According to transition-state theory with Eckart tunneling on PBE0-D3(BJ)//ωB97X-D3(BJ), the gas-phase protolysis Si(CH3)3(N(CH3)2) + HCOOH → Si(CH3)3(OCHO) + HN(CH3)2 (remark: the same calculation in ωB97M-V missed its lab check on rates; overstated, as the saddle lies below the reactants) has a log10 of the bimolecular rate constant in cm³/(molecule·s) at 100 °C (high-pressure limit) of -17.8, a log10 of the bimolecular rate constant in cm³/(molecule·s) at 200 °C (high-pressure limit) of -17.4, a log10 of the bimolecular rate constant in cm³/(molecule·s) at 300 °C (high-pressure limit) of -17.1 and a log10 of the bimolecular rate constant in cm³/(molecule·s) at 400 °C (high-pressure limit) of -16.8.
At the DFT (r2SCAN) level, a Ga atom (bonded to 6 O; 2.85 Å from the defect) at interstitial H (charge -1; as H on metal; nearest metals Ga at 1.8 Å, In at 1.9 Å, In at 2.7 Å, Ga at 2.9 Å and Ga at 3.4 Å) in amorphous InGaO_x (In/Ga = 1/2) (remark: not checked against measurements; a learned potential made the glass; usually not the lowest form at this charge; without the cell's charged background, about 0.2 eV higher per unit of positive charge; with the core hole its sign may differ) shows a Ga 1s binding energy shift in the initial-state approximation, relative to the Ga mean in the pristine film of -0.07 eV and an initial-state chemical shift of the Ga 1s XPS binding energy from the same atom's defect-free value of 0.03 eV.
At the DFT (r2SCAN) level, the Σ3 (77-5)/(-1 -1 11)[1-10] asymmetric tilt grain boundary in diamond-cubic Si (remark: not checked against measurements) shows a work of cohesion of the perfect crystal across the grain-boundary planes of 3.57 J/m^2.
According to transition-state theory on RPBE, a single Pt adatom on two layers of pseudomorphic Ru on Pt(111) (remark: not checked against measurements; the added element's arrangement is assumed; the prefactor is assumed, and may be tenfold off) has a jump rate per path along the easiest diffusion direction at 25 °C of 2.2e+06 s⁻¹, a jump rate per path along the easiest diffusion direction at 100 °C of 5.4e+07 s⁻¹, a jump rate per path along the easiest diffusion direction at 250 °C of 2.3e+09 s⁻¹ and a jump rate per path along the easiest diffusion direction at 400 °C of 1.9e+10 s⁻¹.
At the rev-vdW-DF2 with HSE06 band edges level, B incorporated on the Sn sublattice in romarchite (SnO) (atoms exchanged with reservoirs of the pure elements) (remark: an unsure finite-size correction; not checked against measurements) shows an energy of defect formation with the Fermi level at the gap centre of -0.30 eV and an equilibrium charge state for a mid-gap Fermi level of 1 e.
At the transition-state theory on ωB97M-V//r2SCAN+rVV10 level, the reaction O-H* + MoF6 → O-MoF5* + HF on amorphous Ta2O5 with 4.7×10¹⁴ OH/cm² (A = 1.27 nm², P = 10 Pa) (remark: r2SCAN+rVV10 missed its lab check on sticking probabilities; a lower path may exist; a proton moves first, over the path's highest saddle; one patch of a glass that a learned potential made; other bonds change too; the slab has a lower form) shows a log10(k_rev/s⁻¹) at 250 °C of 7.5 and a log10 of the reactive sticking coefficient at 250 °C of 0.0.
At the r2SCAN+rVV10 level, the etch step (*N)2SiF2 + HF(g) + H2O(g) → (*N)SiF3 + *NH + H2O(g) (HF breaking the Si-N back bond, with H2O as the proton's relay; once the site has reacted with 1 HF) on a-Si3N4 with 4.3 NH2/nm² and 4.3 NH/nm² (Si center, neighbors before reaction F (1.59 Å), F (1.61 Å), N (1.73 Å) and N (1.75 Å), scission of the 1.73 Å bond, 1.16 nm² cell) (remark: its edge-sharing tetrahedra may be unusually reactive; one patch of a glass that a learned potential made; one site of one small amorphous model; the surface is metastable, as it has a lower form) shows a change in zero-point energy from isolated reactants to isolated products of 0.13 eV.
At the HSE06 (partly with r2SCAN force constants) + T-matrix and Boltzmann transport level, vanadium incorporated on the Al sublattice in wurtzite AlN (charge state 0, 2 unpaired spins, defect concentration 1e20 cm⁻³, at 300 K in the relaxation time approximation) (remark: the same calculation in r2SCAN missed its lab check; leaves out scattering by the defect's spin or reorientation) shows a phonon frequency at 50% thermal conductivity accumulation of 3.6 THz and a cutoff phonon mean free path for 50% accumulation of κ_lat of 450 nm.
At the DFT (PBEsol) level, perovskite-type BaTiO3 ((110) film coherently strained by +2% in plane, Cm space group) (remark: not checked against measurements) shows a lowest non-acoustic phonon frequency at the gamma point (20-atom cell, LO-TO splitting omitted) of 86 cm⁻¹ and a max. optical phonon freq. at Γ (20-atom cell, no NAC) of 760 cm⁻¹.
Experimentally, Ga2O3 (β, C2/m) has a defect level above the valence band of 0.79 eV (film, for Zn, deep acceptor, Zn on Ga site, Mg-Zn co-doped, optical absorption). At the DD-RSH-CAM level, Zn on Ga's site in β-Ga2O3 (C2/m) (on the 4i site with 4 O neighbours at a mean 1.85 Å) (remark: a lower state may be missing; the host's gap may be too wide; this method missed its lab check) shows a (0/+) thermodynamic transition level above the valence band edge of 1.95 eV, a (0/+) thermodynamic transition level below the conduction band edge of 3.80 eV, a (-/0) thermodynamic transition level above the valence band edge of 2.25 eV and a (-/0) thermodynamic transition level below the conduction band edge of 3.49 eV.
According to DFT (PBEsol), a substitutional Sb impurity in hcp Ru (remark: this method missed its lab check) has a defect relaxation volume of 5.7 Å^3, a biaxial strain coefficient of the formation energy, (001) plane, tensile strain positive of -134 meV/% and a dE_f/dε (uniaxial stress ∥ [100], tensile ε > 0) of -49 meV/%.
At the HSE06-D3(BJ)//r2SCAN+rVV10 level, the reaction La* + 3 F* + 2 H(Me2amd)(g) → La vacancy + LaF(Me2amd)2(g) + 2 HF(g) (Me2amd = N,N'-dimethylacetamidinate) at a top La atom (originally bonded to 9 F) on (0001)-oriented LaF3 surface (1.33 nm² surface cell) (remark: r2SCAN+rVV10 missed its lab check on which materials etch) shows an overall reaction energy, normalized per atom removed of 6.70 eV.
According to DFT (r2SCAN), an O atom (bonded to 2 In and 2 Zn; 3.95 Å from the defect) at interstitial H (charge +1; as a hydroxyl; nearest metals In at 2.6 Å, In at 2.7 Å, In at 2.7 Å, In at 2.8 Å and In at 3.0 Å) in amorphous InZnO_x (In/Zn = 5/1) (remark: such values missed their lab check; a learned potential made the glass; the sign means little, as η is near 1) has an oxygen-17 quadrupolar coupling C_Q of -1.68 MHz and a η_Q of 0.91.
At the transition-state theory on HSE06-D3(BJ)//r2SCAN+rVV10 level, tricarbonyl(2,3-dimethylbutadiene)ruthenium adsorbed on a full inhibitor layer of (dimethylamino)trimethylsilane (bound by SiMe3(NMe2) + H* → SiC3H9* + C2H7N; 0.7 per nm²) on SiOCH model surface of methylated a-SiO2 (2.8 Si-CH3/nm², 1.4 OH/nm²) (A = 1.45 nm², P = 10 Pa) (remark: not checked against measurements; one patch of a glass that a learned potential made; the slab may have a lower form; with estimated vibrations) shows a log10 of the equilibrium site occupancy (fraction of sites) by the intact molecule at 250 °C, neglecting reactions of -9.1.
At the r2SCAN+rVV10 level, (Ta_MoV_Se) pair in suspended monolayer 2H-MoSe2 (remark: a lower bound, as the guest's own compounds aren't counted; not checked against measurements) shows a neutral defect formation energy (Mo-rich, Ta from bcc Ta) of 1.46 eV and a neutral defect formation energy (Se-rich, Ta from bcc Ta) of 0.44 eV.
According to r2SCAN-D4 on a saddle from the learned potential OrbMol-v2, the gas-phase abstraction SiH2Cl2 + OH → SiHCl2 + H2O (remark: not checked against measurements; DFT didn't confirm this saddle) has a doublet transition-state energy without ZPE, relative to the free reactants of -15.2 kJ mol⁻¹.
According to PBE0-D3(BJ), the gas-phase reaction AlH2(iPr-amd) → AlH(CH3CH(CH3)NC(CH2)NCH(CH3)CH3) + H2 (iPr-amd: N,N'-diisopropylacetamidinate) (remark: the same calculation in ωB97M-V missed its lab check on main-group barriers) has an activation enthalpy of an individual reaction step at 298 K of 202.0 kJ mol⁻¹ and an activation entropy of an individual reaction step at 298 K and 1 bar of -36 J/(mol K).
At the DFT (r2SCAN) level, an O-site vacancy in wurtzite ZnO (most favourable atomic arrangement for each defect charge) (remark: not checked against measurements) shows a relaxation volume in charge state 0 of -9.9 Å^3, a rate of change of formation energy with (001) in-plane biaxial tensile strain at charge 0 of 96 meV/% and a strain coefficient of the formation energy for uniaxial stress along [100], tension positive, charge state q = 0 of 25 meV/%.
At the hybrid DFT (HSE06) level, interstitial-type Ag defect near the boundary of non-crystalline HfO2 on non-crystalline In3GaZn2O8 (0.5 Å into the amorphous In3GaZn2O8 from interface 2, bonded to 4 O at charge +3, bonded to 3 O + 1 Zn at charge +1) (remark: one site in one model; shallow levels aren't counted; includes a wider rearrangement of the stack) shows a lowest-formation-energy charge state with the Fermi level at the valence band edge of amorphous In3GaZn2O8 of 3 e and a thermodynamically stable charge state for E_F at the a-In3GaZn2O8 CBM of 1 e.
At the r2SCAN+rVV10 level, C-for-Se substitution in a freestanding 1T-phase HfSe2 monolayer (remark: depends on the cell's size; a carrier spreads over the cell; a lower bound, as the guest's own compounds aren't counted; not checked against measurements) shows a formation energy for q = 0, Hf-rich, with μ_C set by graphite of 2.27 eV and a formation energy for q = 0, Se-rich, with μ_C set by graphite of 4.47 eV.
According to harmonic transition-state theory on r2SCAN+rVV10//rev-vdW-DF2, the reaction TiI4* + SiH3* → TiI3* + SiH3I* on Si-terminated TiSi(210) (axes b < c < a) (remark: the same calculation in rev-vdW-DF2 missed its lab check on barriers; close to its periodic image, so may depend on the cell's size) has a log10 k_fwd (s⁻¹ per site, unit coverages) at 200 °C of 7.5, a log10 k_fwd (s⁻¹ per site, unit coverages) at 300 °C of 8.5, a log10 k_fwd (s⁻¹ per site, unit coverages) at 400 °C of 9.1 and a 300 °C reverse rate constant per site at unit coverages, log10(k/s⁻¹) of 7.0.
At the HSE06 on r2SCAN geometries level, an In atom (neighbours O at 2.10, 2.11, 2.16, 2.17 and 2.21 Å; nearest metal Zn at 3.37 Å; 5.11 Å from the defect) at an O vacancy (charge +1; the missing O was bonded to 3 In; nearest metals In at 2.1 Å, In at 2.2 Å, In at 2.3 Å, Ga at 3.0 Å and Ga at 3.4 Å) in non-crystalline In–Ga–Zn oxide with [In]:[Ga]:[Zn] = 3:2:1 (remark: a learned potential made the glass; it may ionize in a larger cell; this form is never the stable one in HSE06) shows a s contribution to the local spin moment in the PAW sphere of 0.004 electrons, an atomic p spin population (PAW sphere) of 0.002 electrons and a spin-up minus spin-down d occupation in the atom's PAW sphere of 0.000 electrons.
At the r2SCAN+rVV10//rev-vdW-DF2 level, the reaction [CoCl2]2(g) → 2 CoCl2(s) (remark: this method missed its lab check, putting depositions too far uphill) shows a ΔE_rxn (electronic) of -3.19 eV, a ΔG_rxn (200 °C, each gas at 1 bar) of -1.95 eV, a ΔG_rxn (300 °C, each gas at 1 bar) of -1.71 eV and a ΔG_rxn (400 °C, each gas at 1 bar) of -1.47 eV.
At the rev-vdW-DF2 level, an adatom of O on free-standing monolayer PdSe2 (pentagonal) (remark: not checked against measurements) shows a binding energy of the free neutral atom to the sheet (positive if bound) of 3.52 eV.
According to r2SCAN+rVV10, Sc/Nb co-substituted Pca2₁ HfO2 (Sc on 12.5% of cation sites, Nb on 12.5% of cation sites) (σ = 0, Hf24Sc4Nb4O64 SQS (one configuration), lowest path found for P reversal of 32 f.u., no constraint on the path) (remark: not checked against measurements) has a transition-state energy for polarization switching, relative to the initial polar state of 51.7 meV per formula unit.
According to LAK on r2SCAN geometries, an In atom (bonded to 6 O; 3.06 Å from the defect) at interstitial H (charge -1; as H on metal; nearest metals In at 1.9 Å, In at 1.9 Å, In at 3.0 Å, In at 3.1 Å and In at 3.4 Å) in amorphous InZnO_x (In/Zn = 2/1) (remark: such values missed their lab check, which had only other elements; a learned potential made the glass; the structure isn't a minimum in HSE06; usually not the lowest form at this charge) has a ¹¹⁵In C_Q of 333 MHz.
According to harmonic transition-state theory on r2SCAN+rVV10//rev-vdW-DF2, the surface reaction WO(OH)Cl2_ads → WO2Cl2_ads + H_ads on single-crystal W(110) (remark: the same calculation in rev-vdW-DF2 missed its lab check on barriers; a pose with a barely broken bond is lower) has a 300 °C reverse rate constant per site at unit coverages, log10(k/s⁻¹) of 0.8.
At the ωB97X-D3(BJ) (ωB97X-V for some structures) level, the gas-phase reaction MoOF4 + SiH3NHSiH3 → MoO(N(SiH3)2)F3 + HF (second reactant: a molecular model of an imide bridge; surface modeled: silicon nitride) shows a ΔS‡ (298 K, 1 bar, singlet path, vs. separated reactants) of -193.1 J/(mol K) and a vibrational zero-point component of Δ‡H on the singlet PES referenced to the separated reactants of -4.3 kJ mol⁻¹.
At the LAK on r2SCAN geometries level, a Zn atom (neighbours O at 1.92, 1.95, 1.98 and 2.04 Å; nearest metal Zn at 2.75 Å; 2.43 Å from the defect) at interstitial H (charge +1; as a hydroxyl; nearest metals Zn at 2.4 Å, Zn at 2.4 Å, Zn at 2.6 Å, Zn at 2.7 Å and Zn at 2.7 Å) in amorphous In-Zn oxide (In:Zn = 1:5) (remark: such values missed their lab check; a learned potential made the glass) shows an electric quadrupole interaction constant C_Q(⁶⁷Zn) of 18.4 MHz and a η_Q of 0.67.
At the scalar-relativistic Hartree-Fock level, an isolated neutral P–Hf atom pair (b = 0 trajectory on the lowest electronic state found, as a function of relative translational energy) (remark: not checked against measurements; lacks spin-orbit coupling, which matters here) shows a minimum interatomic separation R_min in a collision at 1 eV of 1.874 Å, a minimum interatomic separation R_min in a collision at 3 eV of 1.787 Å, a minimum interatomic separation R_min in a collision at 10 eV of 1.590 Å, a minimum interatomic separation R_min in a collision at 30 eV of 1.337 Å, a minimum interatomic separation R_min in a collision at 100 eV of 1.050 Å and a minimum interatomic separation R_min in a collision at 300 eV of 0.805 Å.
According to r2SCAN+rVV10, cobalt cluster (n = 6) on a bare NiAl(110) substrate (energetically best mounded or standing shape) has a shortest Co-Co internuclear distance in the cluster of 2.26 Å, a shortest distance to a surface Ni atom of 2.33 Å, a Bader net charge on the supported cluster (positive = electron-deficient) of -1.21 e, a total Hirshfeld spin moment of the cluster of 12.1 Bohr magnetons and an E_adh (vs. isolated cluster at its as-adsorbed geometry, positive if bound) of 11.19 eV.
At the DFT (r2SCAN) level, vanadium incorporated on the Ga sublattice in cubic GaP (uncharged, 2 unpaired e⁻) shows a V self-force constant (same in all directions) of 13.3 eV/Å².